First-principles data

[r²SCAN+rVV10] a shorted capacitor of tetragonal (P4mm) KNbO3 (001) between Ir-ended IrAl(001) electrodes, 16 cation planes thick, ending in NbO2 below and KO above, CsCl-type IrAl strained to fit the film, abrupt single-domain model, polarized toward the top interface, reached by spontaneous reversal from the opposite polarity, at the interface that the polarization points away from (remark: not checked against measurements; the electrode is strained by up to 6.1%): d(outermost film cations–first electrode plane) = 2.12 Å, rumpling of the electrode's first atomic plane = 0.01 Å, electrode Bader charge (half nearest the interface) = 0.60 e/nm², mean Bader charge on the outermost oxygen atoms of the film = -1.15 e, maximum height of the film's O atoms above its outermost cation plane = 0.03 Å
[r²SCAN on r²SCAN+rVV10 geometries] bare Co(0001), C atom (bonded to 2 H, N and C) of intact adsorbed BuNH2, coverage 1.19 per nm²: atoms-in-molecules (AIM) charge on C in the ground state = 0.32 e
[HSE06 on r²SCAN geometries] a-In–Ga–Zn–O with cation ratio In:Ga:Zn = 1:4:1, O atom (bonded to 1 In and 2 Ga; 3.70 Å from the defect) at an O vacancy (charge 0; the missing O was bonded to 3 Ga; nearest metals Ga at 1.5 Å, Ga at 1.7 Å, Ga at 2.5 Å, Ga at 3.3 Å and Ga at 3.5 Å) (remark: such values missed their lab check; a learned potential made the glass): ¹⁷O quadrupolar coupling constant C_Q = 5.04 MHz
[DFT-r2SCAN] zinc-blende CdTe, defect pair of a vacancy on the Cd sublattice and a vacancy on the Cd sublattice, most stable configuration of each charge state (remark: the pair may not be bound; not checked against measurements): relaxation volume (charge state -3, electron reservoir at the VBM) = -52.3 Å3, relaxation volume in charge state -3 with the Fermi level at the conduction band minimum = -90.6 Å3, (dE_f/dε_∥)_min over orientations, (001) biaxial strain, tension positive, q = -3, EF = E_VBM = 81 meV/%, (dE_f/dε_∥)_max over orientations, (001) biaxial strain, tension positive, q = -3, EF = E_VBM = 96 meV/%, rate of change of the formation energy with uniaxial-stress tensile strain along [110], q = -3, Fermi energy at the valence band edge, lowest value over orientations = 33 meV/%, strain coefficient of the formation energy (tension positive) for uniaxial loading along [110] with free lateral relaxation, most positive over orientations, charge -3, Fermi level at EV = 64 meV/%
[r²SCAN molecular dynamics] cubic GaSb in F-43m, No. 216, antimony recoil atom, 144-atom cell, T = 0 K, struck atom bound to 4 Ga atoms, initial momentum tilted about 3° from [-1-1-1] and 3° from the direction of a bonding partner, Ga atom 2.6 Å forward along the recoil axis at a lateral offset of 0.1 Å (remark: not checked against measurements; from the kinematics of one head-on collision with a free atom): minimum incident Xe ion energy to transfer the threshold displacement energy (any surviving defect) = 7.94 eV, minimum electron kinetic energy to reach the recoil threshold for any residual lattice damage = 332 keV
[ωB97M-V//r²SCAN+rVV10] H-covered 2×2 GaN(0001) with adsorbed N adatoms, neutral Sb atom on N's site, surface supercell of 1.05 nm² (remark: r2SCAN+rVV10 missed its lab check; includes a rearrangement of the surface): E_seg from the 6th atomic layer to the adatom site, negative = favorable = -5.81 eV, ΔE_seg(L6→L2), negative for favourable segregation = -6.59 eV, segregation energy from the sixth to the fourth atomic layer, negative if favourable = -0.56 eV
[DFT-HSE06] fluorine interstitial defect in amorphous In-Ga-Zn oxide of metal composition In:Ga:Zn = 3:1:1, site where it relaxes to a fluoride ion in the -1 charge state, d(F–In) = 2.24, 2.34, 2.47 Å, EF = EC, μ_F = ½E(F₂) (remark: a learned potential made the glass; not checked against measurements; one site in one model): formation energy at charge -1 = -3.02 eV
[DFT-HSE06] Si(001)–Si₄O₅N₂ interface, O atom (bonded to 2 Si at 1.63 to 1.64 Å with an angle of 135°; 2.8 Å from the defect's centre; 4.4 Å into the amorphous Si4O5N2 from the other interface) at an O vacancy (charge 0; 4.2 Å into the amorphous Si4O5N2 from the interface) in a stack (remark: one small model of the interface): ground-state intrinsic atomic orbital (IAO) charge on the oxygen atom = -0.91 e